Q: What does r2SCAN+rVV10 give for the reaction AlMe2(OiPr) → AlMe(OiPr)* + Me* (AlMe2(OiPr) = isopropoxodimethylaluminium) at a full inhibitor layer of (dimethylamino)trimethylsilane (bound by SiMe3(NMe2) → SiC5H14N* + ½ H2; 1.9 per nm²), less one molecule per cell, on clean (0001) facet of Ru (1.57 nm² supercell) (remark: an unconfirmed saddle)?
A: The reacting Al-C distance at the transition state is 3.58 Å, the reacting Al-Ru distance at the transition state is 2.90 Å and the reacting C-Ru distance at the transition state is 2.27 Å.